Calculated properties

formula  space group  functional  remark  highest-frequency Γ mode without LO–TO splitting [cm⁻¹]
TaRh  P4/mmm  PBEsol  without LO-TO splitting  200
In5As3Sb2  C2/m  PBEsol  without LO-TO splitting  167
ZrNbN  P4/nmm  SevenNet-0 (machine-learned potential)  without LO-TO splitting  495
Mg2Pd4Sn3  C2/m  PBEsol  without LO-TO splitting  253